When In4SbAs5 (Imm2) (on the lattice of In4GaAs5) is calculated with r2SCAN, the softest optical mode frequency at q = 0 (negative if unstable) is -33.50 cm-1.
We ran LDA on In3GaP3As (Pm) (at 4 GPa) and found that its volume is 23.0 Å³ per atom.